Simulation summary

When a Zn atom (neighbours O at 1.93, 1.98, 2.02 and 2.19 Å; H at 1.80 Å; nearest metal Zn at 2.85 Å; 1.8 Å from the defect) at interstitial H (charge 0; as H on metal; nearest metals Zn at 1.8 Å, Zn at 1.8 Å, Ga at 2.4 Å, Ga at 2.7 Å and Zn at 3.0 Å) in amorphous indium gallium zinc oxide with an atomic ratio of In:Ga:Zn = 1:3:6 is calculated with r2SCAN meta-GGA (remark: a learned potential made the glass; the structure isn't a minimum in HSE06; the isotropic part lacks core polarization; this form is never the stable one in HSE06), the isotropic ⁶⁷Zn hyperfine coupling constant is -34.6 MHz, the smallest-magnitude ⁶⁷Zn A-tensor principal component is -21.6 MHz, the ⁶⁷Zn hyperfine principal value (intermediate in magnitude) is -38.2 MHz and the ⁶⁷Zn hyperfine tensor eigenvalue of greatest magnitude is -43.9 MHz.

We ran LAK on r2SCAN geometries on a Zn atom (neighbours O at 1.88, 1.91 and 2.20 Å; nearest metal Ga at 2.74 Å; 4.56 Å from the defect) at an O vacancy holding one H (charge 0; as H on metal; the missing O was bonded to 3 Ga; nearest metals Ga at 1.9 Å, Ga at 1.9 Å, Ga at 2.5 Å, Ga at 3.3 Å and Ga at 3.3 Å) in amorphous indium gallium zinc oxide with an atomic ratio of In:Ga:Zn = 1:3:2 (remark: not checked against measurements; a learned potential made the glass; the isotropic part lacks core polarization; this form is never the stable one in HSE06) and found that its isotropic ⁶⁷Zn hyperfine coupling constant is 162 MHz, its smallest-magnitude ⁶⁷Zn A-tensor principal component is 150 MHz, its ⁶⁷Zn hyperfine principal value (intermediate in magnitude) is 156 MHz and its ⁶⁷Zn hyperfine tensor eigenvalue of greatest magnitude is 180 MHz.

When a Zn atom (neighbours O at 1.85, 1.95 and 1.96 Å; nearest metal Ga at 3.01 Å; 2.14 Å from the defect) at an O vacancy (charge +1; the missing O was bonded to 1 Ga and 2 Zn; nearest metals Ga at 1.7 Å, Zn at 2.0 Å, Zn at 2.1 Å, Zn at 2.9 Å and Zn at 3.8 Å) in Ga-Zn-O in the amorphous phase (Ga:Zn at. ratio 1:1) is calculated with LAK on r2SCAN geometries (remark: not checked against measurements; a learned potential made the glass; the isotropic part lacks core polarization; this form is never the stable one in HSE06), the isotropic ⁶⁷Zn hyperfine coupling constant is -10.2 MHz, the smallest-magnitude ⁶⁷Zn A-tensor principal component is -2.6 MHz, the ⁶⁷Zn hyperfine principal value (intermediate in magnitude) is -12.4 MHz and the ⁶⁷Zn hyperfine tensor eigenvalue of greatest magnitude is -15.6 MHz.

We ran HSE06 on r2SCAN geometries on a Zn atom (neighbours O at 1.91, 1.95, 1.99 and 2.02 Å; nearest metal Zn at 2.91 Å; 2.35 Å from the defect) at interstitial H (charge 0; as H on metal; nearest metals Zn at 1.7 Å, In at 2.2 Å, Zn at 2.3 Å, Zn at 2.7 Å and In at 3.2 Å) in amorphous In-Zn oxide (In:Zn = 1:2) (remark: a learned potential made the glass; the structure isn't a minimum in HSE06; the isotropic part lacks core polarization; this form is never the stable one in HSE06) and found that its isotropic ⁶⁷Zn hyperfine coupling constant is -9.4 MHz, its smallest-magnitude ⁶⁷Zn A-tensor principal component is -7.6 MHz, its ⁶⁷Zn hyperfine principal value (intermediate in magnitude) is -9.3 MHz and its ⁶⁷Zn hyperfine tensor eigenvalue of greatest magnitude is -11.3 MHz.

When a Zn atom (neighbours O at 1.94, 2.04 and 2.06 Å; nearest metal Ga at 2.88 Å; 1.97 Å from the defect) at an O vacancy (charge +1; the missing O was bonded to 1 In, 1 Ga and 2 Zn; nearest metals Ga at 1.9 Å, Zn at 2.0 Å, Zn at 2.3 Å, In at 2.5 Å and Zn at 3.0 Å) in amorphous InGaZnO4 (cooled at 3 K/ps) is calculated with r2SCAN meta-GGA (remark: not checked against measurements; a learned potential made the glass; the isotropic part lacks core polarization; this form is never the stable one in HSE06), the isotropic ⁶⁷Zn hyperfine coupling constant is 137 MHz, the smallest-magnitude ⁶⁷Zn A-tensor principal component is 129 MHz, the ⁶⁷Zn hyperfine principal value (intermediate in magnitude) is 131 MHz and the ⁶⁷Zn hyperfine tensor eigenvalue of greatest magnitude is 149 MHz.

We ran HSE06 on r2SCAN geometries on a Zn atom (neighbours O at 1.94, 1.95, 2.05 and 2.27 Å; H at 1.67 Å; nearest metal In at 2.99 Å; 1.67 Å from the defect) at an O vacancy holding two H (charge +1; as two H on metals; the missing O was bonded to 1 In, 1 Ga and 2 Zn; nearest metals In at 1.8 Å, Zn at 2.2 Å, Zn at 2.2 Å, Ga at 2.3 Å and Zn at 3.5 Å) in amorphous indium gallium zinc oxide with an atomic ratio of In:Ga:Zn = 2:1:1 (remark: a learned potential made the glass; the structure isn't a minimum in HSE06; the isotropic part lacks core polarization; this form is never the stable one in HSE06) and found that its isotropic ⁶⁷Zn hyperfine coupling constant is -62.0 MHz, its smallest-magnitude ⁶⁷Zn A-tensor principal component is -47.8 MHz, its ⁶⁷Zn hyperfine principal value (intermediate in magnitude) is -58.7 MHz and its ⁶⁷Zn hyperfine tensor eigenvalue of greatest magnitude is -79.4 MHz.

We ran HSE06 on r2SCAN geometries on a Zn atom (neighbours O at 1.90, 1.96 and 2.02 Å; nearest metal Zn at 2.79 Å; 1.71 Å from the defect) with the most spin in its sphere at an O vacancy (charge +1; the missing O was bonded to 4 Zn; nearest metals Zn at 1.7 Å, Zn at 2.1 Å, Zn at 2.1 Å, Zn at 2.6 Å and Zn at 3.2 Å) in amorphous Ga-Zn oxide (Ga:Zn = 1:2) (remark: not checked against measurements; a learned potential made the glass; the isotropic part lacks core polarization; this form is never the stable one in HSE06) and found that its isotropic ⁶⁷Zn hyperfine coupling constant is 322 MHz, its smallest-magnitude ⁶⁷Zn A-tensor principal component is 310 MHz, its ⁶⁷Zn hyperfine principal value (intermediate in magnitude) is 312 MHz and its ⁶⁷Zn hyperfine tensor eigenvalue of greatest magnitude is 342 MHz.

We ran HSE06 on r2SCAN geometries on a Zn atom (neighbours O at 1.86, 1.96 and 2.13 Å; H at 1.67 Å; nearest metal Ga at 2.68 Å; 1.67 Å from the defect) at interstitial H (charge 0; as H on metal; nearest metals Zn at 1.7 Å, Zn at 1.7 Å, Zn at 3.3 Å, Ga at 3.4 Å and In at 3.5 Å) in amorphous indium gallium zinc oxide with an atomic ratio of In:Ga:Zn = 1:1:4 (remark: a learned potential made the glass; the structure isn't a minimum in HSE06; the isotropic part lacks core polarization; this form is never the stable one in HSE06) and found that its isotropic ⁶⁷Zn hyperfine coupling constant is -14.7 MHz, its smallest-magnitude ⁶⁷Zn A-tensor principal component is 5.4 MHz, its ⁶⁷Zn hyperfine principal value (intermediate in magnitude) is -20.1 MHz and its ⁶⁷Zn hyperfine tensor eigenvalue of greatest magnitude is -29.3 MHz.